[HSE06 hybrid DFT] FeC₂N₂Te₂ (C2/m): computed minimum direct energy gap = 2.548 eV
[PBEsol0] Ga₄ScAlN₆ (Cm), -3.6% [001] uniaxial strain: computed minimum direct energy gap = 4.377 eV
[HSE06@PBE] InGaO₃ (R-3), under 8 GPa pressure: computed minimum direct energy gap = 3.822 eV; vs observed: InGaO3 (β-Ga2O3 type, C2/m) at ambient pressure: band gap 3.3 eV (approximate)
[GW (G0W0 from PBE)] HfZr₃O₈ (Pmmm), under 9 GPa pressure: computed minimum direct energy gap = 4.938 eV